Calculated properties

We ran r2SCAN ΔSCF on r2SCAN+rVV10 geometries on a Pt atom (bonded to 4 C, and to As of the surface) of intact adsorbed Pt(MeCp)Me3 on bare GaAs(110) (coverage 0.74 per nm²) (remark: its lab check passed, but had no case like this; partly dissociated, with a bond stretched by over 18%; its calibration, in a metal, may not carry over; less sure for a transition metal in a compound) and found that its binding energy E_b of the platinum 4f7/2 level with respect to the vacuum level of the surface without adsorbates (calibrated to one measured line) is 78.35 eV.
When a surface Pt atom (bonded to 9 Pt, and to Hf of the adsorbate; 0.1 Å above the adsorbate-free surface's top heavy atom; one of 2 alike) beside the adsorbed product of the step Hf(NMe2)4 → Hf(NMe2)3* + NMe2* on bare Pt(111) slab (coverage 0.94 × 10¹⁴ cm⁻²) is calculated with RPBE ΔSCF on r2SCAN+rVV10 geometries (remark: its lab check passed, but had no case like this; the program warned about the relaxation's electronic state; the product may have lower forms), the binding energy of the Pt 4f7/2 photoemission line (zero at the Fermi level, calibrated using one measured line) is 70.96 eV and the Pt 4f7/2 chemical shift referenced to the substrate's own Pt 4f7/2 line is -0.11 eV.